First-principles data

Within B3LYP-D4/C-PCM with no outer waters, [Y(C2H6O7P2)(H2O)7]⁺ dissolved in water (capped square antiprismatic, singlet, ligand bound by 2 phosphoryl O, protonated at alcohol O and phosphoryl O ×2; ligand, in any protonation state: 1-hydroxyethane-1,1-diphosphonate) is found to have a minimum Y–O_phosphoryl distance of 2.302 angstrom, a longest Y–O(phosphoryl) distance of 2.360 angstrom, a shortest Y–OH2 bond length of 2.445 angstrom and a max. yttrium–water bond length r(Y–O_w) of 2.565 angstrom.